Q: What does PBEsol on r²SCAN geometries give for interstitial B (0.6 Å outside the electrode's outer plane; nearest its centre are B at 0.0 Å, Al at 2.1 Å and Al at 2.1 Å) in a stack of monoclinic HfO2(001) sandwiched between Ti3AlC(001) electrodes (remark: atoms' shifts narrowly missed their lab check; one small model of the interface; the stack's own moments are left out)?
A: The initial-state Al 2p binding-energy shift caused by the defect (mean over 2 atoms 2.1 Å from the defect's centre) is -0.11 eV, the initial-state Ti 2p binding-energy shift caused by the defect (one atom 2.2 Å from the defect's centre) is -0.21 eV, the initial-state Ti 2p binding-energy shift caused by the defect (one atom 2.3 Å from the defect's centre) is -0.17 eV, the initial-state Ti 2p binding-energy shift caused by the defect (one atom 2.4 Å from the defect's centre) is -0.07 eV, the initial-state Hf 4f binding-energy shift caused by the defect (one atom 2.6 Å from the defect's centre) is -0.07 eV and the initial-state O 1s binding-energy shift caused by the defect (one atom 2.9 Å from the defect's centre) is -0.31 eV.